Simulation summary

| crystal | space group | system | functional | result | observed |
|---|---|---|---|---|---|
| trigonal BaRhAsO6 | P312, No. 149 | - | hybrid DFT (HSE06) | mass density 5.367 g/cm3; average nearest-neighbor distance ⟨d_NN⟩ 1.940 angstrom; lattice constant a 5.046 angstrom; lattice constant c 5.769 angstrom; average nearest-neighbor distance at the 6-coordinate As site 1.833 angstrom | - |
| In2O3 | C2/m | -3% uniaxial strain along [100] | hybrid DFT (HSE06) | lattice constant a 13.27 angstrom; unit-cell parameter b 3.336 angstrom; lattice constant c 8.380 angstrom; mass density 7.601 g/cm3; average nearest-neighbor distance ⟨d_NN⟩ 2.115 angstrom; min. In–1NN distance 2.048 angstrom | unstrained In2O3 (D5_3, Ia-3): density 7.179 g/cm³ |